DFT results

As4S3Te3 [Cm] / rev-vdW-DF2 / calculated density 5.259 g cm⁻³ / nearest-neighbor distance averaged over all atoms 2.577 Å / unit-cell edge length a 18.86 Å / b-axis length 3.861 Å / unit-cell edge length c 6.819 Å / β (conventional cell) 97.91 deg
Nb6MnMg [Pm-3], -1.6% uniaxial strain along [111] / r2SCAN+SOC / volume 17 Å³/atom
Nb3CAs [Cmcm] / r2SCAN+SOC / formation energy -0.7 eV atom⁻¹
intermetallic TaNi [Pm-3m] / SG4 / volume 14 Å³/atom
tin disulfide [Fd-3m], at 1 GPa / PBEsol+D3(BJ) / volume 22 Å³/atom
cesium lithium indium chloride Cs2LiInCl6 [Fm-3m] / DFT (r2SCAN) / electron band mass 0.55 m_0
MnGeTe3 [R-3], no spin / DFT-LDA / DOS within ~0.4 eV of E_F 1.264 states/eV per atom
intermetallic Ru2CoAgAl6 [Amm2], at 10 GPa / AM05 / DOS within ~0.2 eV of E_F 0.355 states/eV per atom